intermetallic FeCo$_{5}$ (#189), (10$\bar{1}$0) face, film thickness 3.7 Å
functional: GGA-PBEsol
electron work function: 4.5 eV

intermetallic Nb$_{2}$Co$_{3}$Sn, film with its surfaces parallel to the (10$\bar{1}$0) planes, thickness: approx. 9 Å, indexing: ordered cell
functional: GGA-PBEsol
electron work function: 4.3 eV

zirconium titanium germanide (Zr$_{2}$Ti$_{3}$Ge$_{4}$) (#14), (010) face, film thickness 10.3 Å
functional: DFT-LDA
electron work function: 3.5 eV

intermetallic LaIrAuGa$_{2}$ (#129), (100) face, film thickness 8.6 Å
functional: vdW-DF-C09
electron work function: 3.6 eV

intermetallic MoPt$_{4}$ (#139), (110) face, film thickness 3.9 Å
functional: r²SCAN
electron work function: 5.3 eV

Y2Pd2In (P4/mbm), (100) surface, 7.7 Å film
functional: HISS
electron work function: 3.1 eV

intermetallic TiZnGa (#187), (11$\bar{2}$0) face, film thickness 16.7 Å
functional: r2SCAN+SOC
electron work function: 4.7 eV

K4PdAs2 (R-3m), (11-20) surface, 8.3 Å film
functional: r²SCAN
electron work function: 2.8 eV

intermetallic Ca$_{5}$PdAg$_{4}$ (#123), (101) face, film thickness 7.1 Å
functional: GGA-PBEsol
electron work function: 3.3 eV

intermetallic Sc$_{4}$Pt$_{2}$AuAg (#166), (11$\bar{2}$0) face, film thickness 9.3 Å
functional: r²SCAN
electron work function: 3.6 eV

intermetallic FeCo$_{3}$Pd$_{3}$ (#44), (010) face, film thickness 5.3 Å
functional: GGA-PBEsol
electron work function: 4.8 eV

manganese cobalt boride (MnCo$_{3}$B$_{2}$) (#42), (110) face, film thickness 5.4 Å
functional: HSE03
electron work function: 4.1 eV